Calculated properties

clean (111) surface of iridium, C atom (bonded to H and 2 C, and to Ir of the surface; C-C 1.44 to 1.48 Å, C-surface Ir 2.21 Å) of intact adsorbed (1,3-cyclohexadiene)(methylcyclopentadienyl)iridium, adsorbed at a surface density of 0.98 × 10¹⁴ per cm² by PBEsol ΔSCF on r²SCAN+rVV10 geometries (remark: its lab check passed, but had no case like this; partly dissociated, with a bond stretched by over 18%) => E_B(C 1s) (E_F = 0, calibrated to one experimental line) 284.25 eV